LAK on r²SCAN geometries run on InGaZnO₄ in a low-density amorphous state at 4.75 g/cm³, O atom (bonded to 3 In and 1 Zn; 2.86 Å from the defect) at an O vacancy holding one H (charge -1; as H on metal; the missing O was bonded to 2 In and 1 Ga; nearest metals Ga at 1.7 Å, In at 2.6 Å, Ga at 3.2 Å, Zn at 3.3 Å and In at 3.5 Å) (remark: such values missed their lab check; a learned potential made the glass; it may ionize in a larger cell; metals trap two of the electrons, and in HSE06 such forms are almost never as stable as charge +1) finished: ¹⁷O NMR quadrupolar coupling parameter C_Q = 2.19 MHz
r²SCAN run on amorphous In-Zn oxide (In:Zn = 1:3), O atom (bonded to 1 In and 2 Zn at 1.89 to 2.10 Å), defect-free, quenched sample 2 (remark: such values missed their lab check; a learned potential made the glass) finished: ¹⁷O NMR quadrupolar coupling parameter C_Q = 4.88 MHz, electric field gradient asymmetry parameter = 0.41
r²SCAN run on a-InGaZnO (In:Ga:Zn = 4:1:1), O atom (bonded to 1 In, 1 Ga and 2 Zn; 3.09 Å from the defect) at interstitial H (charge +1; as a hydroxyl; nearest metals Zn at 2.3 Å, In at 2.6 Å, Ga at 2.7 Å, In at 2.7 Å and In at 2.9 Å) (remark: such values missed their lab check; a learned potential made the glass; includes a lasting rearrangement of the glass) finished: ¹⁷O NMR quadrupolar coupling parameter C_Q = -2.52 MHz, electric field gradient asymmetry parameter = 0.51
r²SCAN run on a-InGaZnO (In:Ga:Zn = 4:2:3), O atom (bonded to 3 In and 1 Ga; 3.44 Å from the defect) at interstitial H (charge +1; as a hydroxyl; nearest metals In at 2.6 Å, In at 2.6 Å, In at 2.7 Å, Ga at 2.8 Å and In at 3.0 Å) (remark: such values missed their lab check; a learned potential made the glass) finished: ¹⁷O NMR quadrupolar coupling parameter C_Q = 2.33 MHz, electric field gradient asymmetry parameter = 0.40
LAK on r²SCAN geometries run on a-InGaZnO (In:Ga:Zn = 2:2:1), O atom (bonded to 2 Ga and 1 Zn; 2.98 Å from the defect) at interstitial H (charge +1; as a hydroxyl; nearest metals Ga at 2.3 Å, Ga at 2.5 Å, Zn at 2.6 Å, In at 2.7 Å and Zn at 3.2 Å) (remark: such values missed their lab check; a learned potential made the glass) finished: ¹⁷O NMR quadrupolar coupling parameter C_Q = 5.50 MHz
HSE06 on r²SCAN geometries run on amorphous In-Ga-Zn oxide (In:Ga:Zn = 5:1:3), O atom (bonded to 3 In; 2.22 Å from the defect) at an O vacancy (charge +2; the missing O was bonded to 4 In; nearest metals In at 2.2 Å, In at 2.4 Å, In at 2.4 Å, In at 2.4 Å and Zn at 3.6 Å) (remark: such values missed their lab check; a learned potential made the glass) finished: ¹⁷O NMR quadrupolar coupling parameter C_Q = 5.99 MHz
r²SCAN run on a-In-Zn-O (cation ratio In:Zn = 1:1), O atom (bonded to 2 In and 2 Zn; 3.29 Å from the defect) at interstitial H (charge +1; as a hydroxyl; nearest metals Zn at 2.3 Å, Zn at 2.5 Å, In at 2.6 Å, Zn at 2.9 Å and In at 2.9 Å) (remark: such values missed their lab check; a learned potential made the glass) finished: ¹⁷O NMR quadrupolar coupling parameter C_Q = 3.49 MHz, electric field gradient asymmetry parameter = 0.35
r²SCAN run on a-Ga-Zn-O (cation ratio Ga:Zn = 1:2), O atom (bonded to 1 Ga and 3 Zn at 1.92 to 2.39 Å), quenched structure 1, no defects (remark: such values missed their lab check; a learned potential made the glass) finished: ¹⁷O NMR quadrupolar coupling parameter C_Q = -3.01 MHz, electric field gradient asymmetry parameter = 0.59
r²SCAN run on a-Ga-Zn-O (cation ratio Ga:Zn = 5:1), O atom (bonded to 2 Ga and 1 Zn; to 2 Ga and 2 Zn without the defect; 3.34 Å from the defect) at interstitial H (charge -1; as a hydroxyl; nearest metals Ga at 2.3 Å, Ga at 2.4 Å, Ga at 2.4 Å, Ga at 2.9 Å and Ga at 3.0 Å) (remark: such values missed their lab check; a learned potential made the glass; metals trap two of the electrons, and in HSE06 such forms are almost never as stable as charge +1) finished: ¹⁷O NMR quadrupolar coupling parameter C_Q = -5.33 MHz, electric field gradient asymmetry parameter = 0.61
r²SCAN run on a-InGaZnO (In:Ga:Zn = 2:1:3), O atom (bonded to 2 In and 1 Zn; to 3 In and 1 Zn without the defect; 2.95 Å from the defect) at an O vacancy (charge +2; the missing O was bonded to 1 In and 2 Zn; nearest metals Zn at 2.2 Å, Zn at 2.3 Å, In at 2.4 Å, Zn at 3.1 Å and In at 3.1 Å) (remark: such values missed their lab check; a learned potential made the glass) finished: ¹⁷O NMR quadrupolar coupling parameter C_Q = 5.58 MHz, electric field gradient asymmetry parameter = 0.14
r²SCAN run on amorphous Ga-Zn oxide (Ga:Zn = 2:1), O atom (bonded to 2 Ga and 1 Zn at 1.82 to 1.96 Å), defect-free, quenched sample 2 (remark: such values missed their lab check; a learned potential made the glass) finished: ¹⁷O NMR quadrupolar coupling parameter C_Q = 5.12 MHz, electric field gradient asymmetry parameter = 0.87
LAK on r²SCAN geometries run on a-InGaZnO (In:Ga:Zn = 2:1:1), O atom (bonded to 2 In and 1 Ga; 2.65 Å from the defect) at an O vacancy holding two H (charge 0; as two H on metals; the missing O was bonded to 3 In and 1 Zn; nearest metals In at 2.0 Å, In at 2.2 Å, In at 2.3 Å, Zn at 3.1 Å and Ga at 3.6 Å) (remark: such values missed their lab check; a learned potential made the glass) finished: ¹⁷O NMR quadrupolar coupling parameter C_Q = 4.62 MHz
LAK on r²SCAN geometries run on a-In-Ga-O (cation ratio In:Ga = 1:5), O atom (bonded to 3 Ga; 3.37 Å from the defect) at interstitial H (charge +1; as a hydroxyl; nearest metals Ga at 2.3 Å, Ga at 2.6 Å, Ga at 2.6 Å, Ga at 2.7 Å and Ga at 2.9 Å) (remark: such values missed their lab check; a learned potential made the glass) finished: ¹⁷O NMR quadrupolar coupling parameter C_Q = 3.78 MHz
LAK on r²SCAN geometries run on a-InGaZnO (In:Ga:Zn = 3:2:1), O atom (bonded to 1 In and 2 Ga at 1.86 to 2.13 Å), quenched structure 2, no defects (remark: such values missed their lab check; a learned potential made the glass) finished: ¹⁷O NMR quadrupolar coupling parameter C_Q = 5.91 MHz
r²SCAN with semicore states run on a-In-Ga-O (cation ratio In:Ga = 1:1), O atom (bonded to 3 In and 1 Ga at 1.92 to 2.42 Å), quenched structure 1, no defects (remark: such values missed their lab check; a learned potential made the glass) finished: ¹⁷O NMR quadrupolar coupling parameter C_Q = -3.78 MHz
LAK on r²SCAN geometries run on a-InGaZnO (In:Ga:Zn = 1:1:2), O atom (bonded to 1 In and 3 Zn; 2.96 Å from the defect) at interstitial H (charge -1; as H on metal; nearest metals Zn at 1.7 Å, Zn at 1.8 Å, Ga at 2.2 Å, Zn at 2.9 Å and Zn at 3.1 Å) (remark: such values missed their lab check; a learned potential made the glass; usually not the lowest form at this charge; includes a lasting rearrangement of the glass) finished: ¹⁷O NMR quadrupolar coupling parameter C_Q = -1.49 MHz
HSE06 on r²SCAN geometries run on amorphous In-Ga-Zn oxide (In:Ga:Zn = 10:1:1), O atom (bonded to 3 In at 2.06 to 2.11 Å) (the higher in coupling of 2 such), defect-free, quenched sample 1 (remark: such values missed their lab check; a learned potential made the glass) finished: ¹⁷O NMR quadrupolar coupling parameter C_Q = 6.32 MHz
LAK on r²SCAN geometries run on In₂O₃ in the amorphous phase, O atom (bonded to 4 In; 3.18 Å from the defect) at an O vacancy (charge 0; the missing O was bonded to 3 In; nearest metals In at 1.5 Å, In at 2.0 Å, In at 2.3 Å, In at 3.4 Å and In at 3.6 Å) (remark: such values missed their lab check; a learned potential made the glass; it may ionize in a larger cell) finished: ¹⁷O NMR quadrupolar coupling parameter C_Q = -1.84 MHz
r²SCAN run on a-In-Zn-O (cation ratio In:Zn = 5:1), O atom (bonded to 4 In; 3.49 Å from the defect) at interstitial H (charge -1; as a hydroxyl; nearest metals In at 2.6 Å, In at 2.7 Å, In at 2.8 Å, In at 2.9 Å and In at 2.9 Å) (remark: such values missed their lab check; a learned potential made the glass; it may ionize in a larger cell; metals trap two of the electrons, and in HSE06 such forms are almost never as stable as charge +1; includes a lasting rearrangement of the glass) finished: ¹⁷O NMR quadrupolar coupling parameter C_Q = 1.00 MHz, electric field gradient asymmetry parameter = 0.08
HSE06 on r²SCAN geometries run on a-In-Zn-O (cation ratio In:Zn = 1:2), O atom (bonded to 4 Zn; 2.65 Å from the defect) at an O vacancy holding one H (charge -1; as H on metal; the missing O was bonded to 1 In and 3 Zn; nearest metals In at 1.9 Å, Zn at 1.9 Å, Zn at 2.3 Å, Zn at 2.4 Å and Zn at 3.6 Å) (remark: such values missed their lab check; a learned potential made the glass; it may ionize in a larger cell; metals trap two of the electrons, and in HSE06 such forms are almost never as stable as charge +1) finished: ¹⁷O NMR quadrupolar coupling parameter C_Q = -2.48 MHz
HSE06 on r²SCAN geometries run on a-InGaZnO (In:Ga:Zn = 2:1:2), O atom (bonded to 2 In, 1 Ga and 1 Zn; 3.47 Å from the defect) at interstitial H (charge -1; as a hydroxyl; nearest metals Ga at 2.3 Å, In at 2.4 Å, In at 2.6 Å, Zn at 2.7 Å and In at 2.9 Å) (remark: such values missed their lab check; a learned potential made the glass; metals trap two of the electrons, and in HSE06 such forms are almost never as stable as charge +1) finished: ¹⁷O NMR quadrupolar coupling parameter C_Q = -3.01 MHz
HSE06 on r²SCAN geometries run on Ga₂O₃ in the amorphous phase, O atom (bonded to 3 Ga; 2.77 Å from the defect) at an O vacancy holding two H (charge +2; as one H on metal and a hydroxyl; the missing O was bonded to 3 Ga; nearest metals Ga at 1.8 Å, Ga at 1.8 Å, Ga at 2.6 Å, Ga at 3.1 Å and Ga at 3.5 Å) (remark: such values missed their lab check; a learned potential made the glass) finished: ¹⁷O NMR quadrupolar coupling parameter C_Q = 6.67 MHz
LAK on r²SCAN geometries run on a-In-Ga-O (cation ratio In:Ga = 3:1), O atom (bonded to 2 In and 1 Ga; to 3 In without the defect; 2.27 Å from the defect) at an O vacancy (charge +2; the missing O was bonded to 1 In and 2 Ga; nearest metals Ga at 2.0 Å, Ga at 2.1 Å, In at 2.2 Å, Ga at 3.2 Å and In at 3.2 Å) (remark: such values missed their lab check; a learned potential made the glass) finished: ¹⁷O NMR quadrupolar coupling parameter C_Q = 5.44 MHz
HSE06 on r²SCAN geometries run on amorphous In-Zn oxide (In:Zn = 2:1), O atom (bonded to 2 In and 2 Zn; to 3 In and 1 Zn without the defect; 3.01 Å from the defect) at an O vacancy holding one H (charge -1; as H on metal; the missing O was bonded to 3 In and 1 Zn; nearest metals In at 1.8 Å, In at 2.0 Å, Zn at 2.1 Å, In at 3.2 Å and In at 3.4 Å) (remark: such values missed their lab check; a learned potential made the glass; it may ionize in a larger cell; metals trap two of the electrons, and in HSE06 such forms are almost never as stable as charge +1; includes a lasting rearrangement of the glass) finished: ¹⁷O NMR quadrupolar coupling parameter C_Q = 3.74 MHz
r²SCAN run on amorphous In-Ga-Zn oxide (In:Ga:Zn = 3:1:2), O atom (bonded to 3 In and 1 Zn at 1.93 to 2.36 Å), defect-free, quenched sample 7 (remark: such values missed their lab check; a learned potential made the glass) finished: ¹⁷O NMR quadrupolar coupling parameter C_Q = 3.33 MHz, electric field gradient asymmetry parameter = 0.56
HSE06 on r²SCAN geometries run on amorphous In-Ga-Zn oxide (In:Ga:Zn = 5:1:6), O atom (neighbours Zn at 1.95 Å (which has 4 O), Zn at 2.03 Å (4 O), Zn at 2.08 Å (3 O), In at 2.21 Å (5 O); 2.55 Å from the defect) at interstitial H (charge -1; as H on metal; nearest metals Zn at 1.7 Å, Zn at 1.8 Å, Zn at 2.7 Å, Zn at 3.1 Å and Zn at 3.2 Å) (remark: such values missed their lab check; a learned potential made the glass; usually not the lowest form at this charge) finished: ¹⁷O NMR quadrupolar coupling parameter C_Q = -2.40 MHz, electric field gradient asymmetry parameter = 0.30
r²SCAN with semicore states run on amorphous In-Ga-Zn oxide (In:Ga:Zn = 2:3:1), O atom (bonded to 3 In at 2.08 to 2.18 Å), defect-free, quenched sample 1 (remark: such values missed their lab check; a learned potential made the glass) finished: ¹⁷O NMR quadrupolar coupling parameter C_Q = -4.39 MHz
HSE06 on r²SCAN geometries run on amorphous Ga-Zn oxide (Ga:Zn = 1:5), O atom (bonded to 1 Ga and 2 Zn; 3.81 Å from the defect) at interstitial H (charge +1; as a hydroxyl; nearest metals Zn at 2.4 Å, Zn at 2.4 Å, Zn at 2.6 Å, Zn at 2.8 Å and Zn at 2.8 Å) (remark: such values missed their lab check; a learned potential made the glass; includes a lasting rearrangement of the glass) finished: ¹⁷O NMR quadrupolar coupling parameter C_Q = 4.48 MHz
r²SCAN run on a-In-Ga-O (cation ratio In:Ga = 1:2), O atom (bonded to 3 Ga; 3.71 Å from the defect) at interstitial H (charge +1; as a hydroxyl; nearest metals Ga at 2.3 Å, In at 2.5 Å, In at 2.5 Å, Ga at 2.7 Å and Ga at 2.9 Å) (remark: such values missed their lab check; a learned potential made the glass) finished: ¹⁷O NMR quadrupolar coupling parameter C_Q = 5.53 MHz, electric field gradient asymmetry parameter = 0.11
LAK on r²SCAN geometries run on a-Ga-Zn-O (cation ratio Ga:Zn = 1:1), O atom (bonded to 1 Ga and 3 Zn; 2.77 Å from the defect) at an O vacancy (charge 0; the missing O was bonded to 1 Ga and 3 Zn; nearest metals Ga at 1.6 Å, Zn at 1.8 Å, Zn at 2.5 Å, Zn at 2.7 Å and Ga at 3.6 Å) (remark: such values missed their lab check; a learned potential made the glass) finished: ¹⁷O NMR quadrupolar coupling parameter C_Q = 1.87 MHz
LAK on r²SCAN geometries run on a-InGaZnO (In:Ga:Zn = 1:4:1), O atom (bonded to 2 In and 2 Ga; 4.00 Å from the defect) at interstitial H (charge -1; as a hydroxyl; nearest metals Ga at 2.4 Å, Ga at 2.4 Å, Ga at 2.4 Å, Ga at 2.5 Å and Ga at 2.8 Å) (remark: such values missed their lab check; a learned potential made the glass; it may ionize in a larger cell; metals trap two of the electrons, and in HSE06 such forms are almost never as stable as charge +1) finished: ¹⁷O NMR quadrupolar coupling parameter C_Q = -2.83 MHz